Compound & Space group & System & Functional & Work function [eV] \\
\hline
AuPd2InSn2 & P-3m1 & (11-20) surface, 4.6 Å film & DFT-PBEsol & 4.6 \\
PdTl$_2$(101) surface & I4/mcm & 10.9 Å thick film & r²SCAN+SOC & 4.0 \\
Ir$_3$Ni(100) surface & I4/mmm & 7.5 Å thick film & DFT (r2SCAN) & 5.5 \\
RhCu$_8$(110) surface & I4/mmm & 21.5 Å thick film & vdW-DF2 & 4.9 \\
LaNiCuSi2 & - & (100) film, about 8 Å thick (on the ordered crystal's own axes), with Ag for the outermost Cu & DFT-PBEsol & 4.1 \\
ScIn2AlN4 & R3m & (11-20) surface, 7.9 Å film & WC & 4.2 \\
MnPdNiGa(100) surface & I$\bar{4}$m2 & 3.8 Å thick film & hybrid DFT (HSE06) & 4.2 \\
Nb$_2$CoSi$_2$(010) surface & C2/m & 7.3 Å thick film & DFT-PBEsol & 4.6 \\
CoNi2Al2 & I4/mmm & (001) surface, 21.5 Å film & hybrid DFT (HSE06) & 4.7 \\
MgTiIrGa(110) surface & F$\bar{4}$3m & 10.9 Å thick film & DFT (LDA) & 3.8 \\
Pt$_3$Ni(110) surface & Pmmm & 6.6 Å thick film & hybrid DFT (HSE06) & 5.2 \\
Ir$_4$Zn$_5$ & - & (110)-oriented slab, ≈11-Å-thick layer, film plane {100} in the underlying cubic frame, outermost Zn exchanged for Li & DFT (r2SCAN) & 4.5 \\
Co$_8$Si(110) surface & I4/mmm & 20.8 Å thick film & AM05 & 4.4 \\
tricopper silicide(0001) surface & P6$_3$/mmc & 4.1 Å thick film & HSEsol & 4.7 \\
NiAl$_2$(100) surface & C2/m & 19.3 Å thick film & DFT (r2SCAN) & 4.5 \\
CaPdAgSi$_2$(100) surface & I$\bar{4}$m2 & 8.4 Å thick film & DFT-PBEsol & 4.1 \\